Computed values

Crystal; Space group; System; Theory; Remark; Result; experiment
γ-InSe; -; -; B1WC; -; calculated VBM–CBM gap 1.10 eV; band gap = 1.25 eV (γ, single crystal, 298 K, PL peak energy, exfoliated multilayer flake about 20 nm thick, photoluminescence)
TiMnCoSn; No. 216; -; HISS; -; volume per atom 13.3 A^3/atom; -
YLuSbTe; C2/m; -; PET-OMAD-S (machine-learned potential); -; "Hill-averaged shear modulus GH 18.32 GPa; E_VRH 49.65 GPa; Γ-point frequency of the computational cell's topmost phonon branch 168.9 cm-1; polycrystalline Poisson's ratio ν (Hill average) 0.355; isotropic aggregate VP 3.271 km/s; vt (polycrystal) 1.550 km/s"; -
cubic double perovskite Sr2AlNbO6; -; -; N12-SX; -; calculated VBM–CBM gap 4.79 eV; -
LaScS3; No. 63; -; BLYP; -; volume per atom 23.5 A^3/atom; -
Ag4InSn; No. 38; -; r2SCAN+SOC; doubtful: it includes the strain energy of another functional's geometry; mixing energy relative to Ag2In and Ag2Sn in the Cmcm structure -6.978 meV per atom; -
Ba2AuO3; No. 71; -; HSE06; -; Debye temperature derived from elastic moduli 275.9 K; -
InGa5Sb6; No. 156; (10-10)-plane biaxial strain: -1%; r2SCAN+D3(BJ); -; volume per atom 29.0 A^3/atom; -
SiC; No. 136; -1% uniaxial deformation along [100]; r²SCAN; -; "lattice parameter c 3.079 Å; calculated density 3.116 g cm⁻³; average nearest-neighbour interatomic distance 1.856 Å; shortest C–neighbor distance in the first coordination shell 1.856 Å; maximum first-shell C–neighbour separation r_max 1.904 Å; mean transverse strain ε_trans 0.203 %"; unstrained SiC (α, P63mc): density = 3.17 g/cm³ (ceramic, sintered with B and Al additions, about 99% dense)
MnTe; No. 36; (100)-plane biaxial strain: -2.4%; HSE06; -; net spin moment 0.00 μB per atom; -
ScPdCoGa; No. 216; -; SevenNet-0 (machine-learned potential); not the ground state; volume per atom 15.0 A^3/atom; -
Zr3PtPd2Al3; No. 189; -; PBEsol+DMFT; -; "maximum PM-phase persistent d-shell moment 0.019 μB; max. instantaneous d moment 0.820 μB; QP mass enhancement 1.004"; -
RbHgAlF6; No. 149; in the RbHgGaF6 lattice; HSE06; -; "average nearest-neighbour interatomic distance 2.004 Å; average Al-site bond length (6 nearest neighbors) 1.827 Å"; -
MgCdSn2P2As2; P1; -; PBEsol; -; "isotropic aggregate VP 4.428 km/s; vt (polycrystal) 2.327 km/s; Debye temperature derived from elastic moduli 260.7 K"; -
MgNb2O2F8; No. 12; -; HSE06+D3(BJ); -; incompressibility 24 GPa; -
TaRuAs; No. 216; -; PBEsol; -; "stiffness matrix element C44 83.37 GPa; polycrystalline Poisson's ratio ν (Hill average) 0.348; isotropic aggregate VP 5.150 km/s; vt (polycrystal) 2.487 km/s; Debye temperature derived from elastic moduli 322.4 K"; -